AgAlSSe in I212121, -2% biaxial strain parallel to (001)
functional: DFT-HSE06
calculated E_gap: 2.73 eV

Fe3Pt2 in Immm
functional: DFT-r2SCAN
calculated E_gap: 0.00 eV

ScInN2 in R-3m
functional: HSE03
calculated E_gap: 2.90 eV

rhombohedral barium titanate
functional: HSEsol
calculated E_gap: 3.60 eV
measured: BaTiO3 (P4mm): band gap = 3.3 eV (n-type)